Calculations on a neutral N vacancy (next to 2 Ga and 4 Sc) in ScGaN2 (space group C2/m) (32-atom cell, from the pure elements) with r2SCAN meta-GGA yield a defect formation energy of 3.62 eV.
Calculations on a neutral Sb interstitial in Bi2InSb3Te9 (space group P3m1) (45-atom cell, from the pure elements) with r2SCAN+D3(BJ) (remark: doubtful: a label or description may not fit the structure that was computed) yield a defect formation energy of 1.56 eV.